## Co2NiCuAl4 (Amm2)
SG4 results
density of states within about 0.4 eV of the Fermi level: 0.498 states/eV per atom